Calculated properties

Calculations on interstitial F at the Σ3 (112)[1-10] symmetric tilt grain boundary in L12 Al3Sc (with 0.61 solute atoms per square nanometre) with r²SCAN yield a shortest F-Al distance of 1.91 Å, a shortest F-Sc distance of 2.19 Å, a Bader charge of the F solute of -1.05 e and an expansion normal to the boundary, relative to the clean one of 0.07 Å.